Q: What does r2SCAN+rVV10 give for wurtzite ZnO with Li on 4.17% of the cation sites and Ga on 4.17% of the cation sites (stress-free, one quasi-random Zn44Li2Ga2O48 cell)?
A: The effective CN of Zn is 4.0, the average bond distance of Zn to its bonded neighbors is 1.965 Å, the effective CN of Li is 4.0, the average bond distance of Li to its bonded neighbors is 1.961 Å, the effective CN of Ga is 4.0 and the average bond distance of Ga to its bonded neighbors is 1.863 Å.

Task: estimate the r2SCAN+rVV10 result for layered hexagonal (held flat) ZnO (clamped to the wurtzite phase's (0001) plane at +3% biaxial strain).
Answer: effective CN of Zn 3.7, average bond distance of Zn to its bonded neighbors 1.957 Å, effective CN of O 3.7 and average bond distance of O to its bonded neighbors 1.957 Å